Q: What does r2SCAN meta-GGA give for the (010) surface of Sr2In2O5 in C2/m (ending in Sr2In2O5 over Sr2In2O5)?
A: The outer atoms move out from slab middle (Sr) is -0.03 Å and the outer atoms move out from slab middle (In) is -0.08 Å.